First-principles data

Compound; Space group; Case; Theory; Cell volume per atom [Å³ per atom]
CsKCeI₅Br; Cm; 1 + 1 superlattice; r2SCAN; 46.2
silver gold oxide (AgAuO₂); P2/m; 1 + 1 superlattice; r2SCAN+D3(BJ); 14.3